[r2SCAN+rVV10] As5LaY4 [C2/m]: states at the Fermi level = 0.073 per eV per atom
[r2SCAN] Mg3Mn2Ga [Fd-3m]: states at the Fermi level = 0.38 per eV per atom
[r2SCAN+rVV10] Cs2InSb2Sr [Ibam]: states at the Fermi level = 0.28 per eV per atom
[r2SCAN+U] AgNi3O2F6 [P-3m1]: states at the Fermi level = 0.22 per eV per atom
[r2SCAN+rVV10] SrIrCl6 [C2/c]: states at the Fermi level = 0.43 per eV per atom
[r2SCAN] Ga2GeLaPt [I4mm]: states at the Fermi level = 0.27 per eV per atom
[r2SCAN+rVV10] As3Ba2Si [Cmce]: states at the Fermi level = 0.34 per eV per atom
[r2SCAN+rVV10] InTe [P4/m]: states at the Fermi level = 0.26 per eV per atom
[r2SCAN] CoCu2In2PdZr2 [P-4m2]: states at the Fermi level = 0.32 per eV per atom
[r2SCAN] As4BaRh6 [P-6m2]: states at the Fermi level = 0.49 per eV per atom
[r2SCAN] HfNbCAs [P-3m1]: states at the Fermi level = 0.16 per eV per atom
[r2SCAN] BiCa2Pd9 [P4/mmm]: states at the Fermi level = 0.62 per eV per atom
[r2SCAN] Y2RhCu [P21/m]: states at the Fermi level = 0.77 per eV per atom
[r2SCAN] Ru2Sn3 [Pcca]: states at the Fermi level = 0.036 per eV per atom
[r2SCAN] Au2Mg5PdSn2 [P4/mbm]: states at the Fermi level = 0.30 per eV per atom
[r2SCAN] Au2HfRh [Cmcm]: states at the Fermi level = 0.42 per eV per atom
[r2SCAN+rVV10] Se8Sn3Te [R-3m]: states at the Fermi level = 0.048 per eV per atom
[r2SCAN] Nb2WAu [Cmmm]: states at the Fermi level = 0.59 per eV per atom
[r2SCAN] Ba3Ga2GeSi [Imm2]: states at the Fermi level = 0.34 per eV per atom
[r2SCAN] Mg6PtAg3 [P21/m]: states at the Fermi level = 0.27 per eV per atom
[r2SCAN] FeSiTa [P-62m]: states at the Fermi level = 0.42 per eV per atom
[r2SCAN] GePtV6 [Pm-3]: states at the Fermi level = 1.10 per eV per atom
[r2SCAN] Fe3Mo5N8 [C2/m]: states at the Fermi level = 0.20 per eV per atom
[r2SCAN+rVV10] ordered La2AsTe0.5Se0.5 [P2/m]: states at the Fermi level = 0.41 per eV per atom
[r2SCAN] Ca2Ga4Ir3Pt [P-4m2]: states at the Fermi level = 0.35 per eV per atom
[r2SCAN] La6MgCu [I4/mmm]: states at the Fermi level = 1.01 per eV per atom
[r2SCAN] Heusler LuPd2Sn: states at the Fermi level = 0.40 per eV per atom
[r2SCAN] C2SiTa3 [P6_3/mmc]: states at the Fermi level = 0.47 per eV per atom
[r2SCAN] IrCuZn2 [Cmmm]: states at the Fermi level = 0.24 per eV per atom
[r2SCAN] Fe17H3Sm2 [R-3m]: states at the Fermi level = 0.49 per eV per atom
[r2SCAN] ordered NiGe0.125Si0.875 [P-1]: states at the Fermi level = 0.26 per eV per atom
[r2SCAN] Ga2Mg6Rh [P-62m]: states at the Fermi level = 0.26 per eV per atom